First-principles data

With LAK on r²SCAN geometries, we obtain for an O atom (neighbours Ga at 1.93 Å (which has 3 O), In at 2.18 Å (6 O), In at 2.18 Å (5 O), In at 2.23 Å (4 O); 2.77 Å from the defect) at an O vacancy holding one H (charge 0; as H on metal; the missing O was bonded to 2 In and 1 Ga; nearest metals Ga at 2.1 Å, Ga at 2.3 Å, In at 2.5 Å, In at 2.7 Å and In at 3.4 Å) in non-crystalline InGaZnO4 (remark: a learned potential made the glass; it may ionize in a larger cell; this form is never the stable one in HSE06) a net s spin on the atom (in its PAW sphere) of 0.009 electrons and a net p spin on the atom (in its PAW sphere) of 0.040 electrons.